Simulation summary

* Bi3Te2Se in P3m1: GFN1-xTB (tight binding) shear modulus (Hill average) 17.77 GPa, Young's modulus (Hill average) 48.77 GPa, elastic constant C11 88.52 GPa, elastic constant C12 49.85 GPa, elastic constant C13 55.52 GPa, elastic constant C33 76.00 GPa
* cubic Mg$_{4}$TiSnO$_{8}$ in F$\bar{4}$3m, cubic: rigid-ion Morse (force field) shear modulus (Hill average) 61.29 GPa, Young's modulus (Hill average) 161.9 GPa, elastic constant C11 197.7 GPa, elastic constant C12 127.4 GPa, elastic constant C44 88.90 GPa, Poisson's ratio (Hill average) 0.321
* orthorhombic CdSnHg$_{2}$Se$_{4}$ in Pmmm, orthorhombic: PET-MAD-S 1.6 (machine-learned potential) shear modulus (Hill average) 22.42 GPa, Young's modulus (Hill average) 59.90 GPa, Poisson's ratio (Hill average) 0.336, longitudinal speed of sound in a polycrystal 3.348 km/s, transverse speed of sound in a polycrystal 1.665 km/s, elastic Debye temperature 192.0 K
* zinc blende TiC in F$\bar{4}$3m, cubic: DFT-LDA shear modulus (Hill average) 31.02 GPa, Young's modulus (Hill average) 88.05 GPa, elastic constant C11 198.9 GPa, elastic constant C12 172.7 GPa, elastic constant C44 54.62 GPa; vs lab value: TiC (Fm-3m): shear modulus 186 GPa (single crystal, 298 K, carbon-deficient, C/Ti 0.91); TiC (fcc, Fm-3m): Young's modulus 470 GPa